Computed values

| crystal | case | functional | remark | initial-state contribution to the O 1s binding energy shift from the average over O atoms in the defect-free film [eV] | initial-state O 1s core-level binding energy shift relative to the same atom in the defect-free structure [eV] |
|---|---|---|---|---|---|
| a-InGaZnO$_{4}$ | O atom (bonded to 2 In and 1 Ga; 3.07 Å from the defect) at an O vacancy (charge +2; the missing O was bonded to 2 In, 1 Ga and 1 Zn; nearest metals Zn at 2.5 Å, In at 2.5 Å, Ga at 2.7 Å, In at 2.8 Å and Zn at 3.1 Å) | r2SCAN | not checked against measurements; a learned potential made the glass; without the cell's charged background, about 0.2 eV higher per unit of positive charge; with the core hole its sign may differ | 0.09 | 0.19 |